Calculated properties

vacant O site near the boundary between non-crystalline SiO₂ and non-crystalline InGaZnO₄ (model 2), 1.2 Å into the a-InGaZnO₄ from interface 1; TASK (remark: one site in one model; the glass itself may hold the carrier; the defect moves or rebonds away from this site; a nearby site is lower; a lower structure may be missing; the same calculation in HSE06 missed its lab check); (+2/0) charge transition level above the a-InGaZnO₄ VBM: 2.16 eV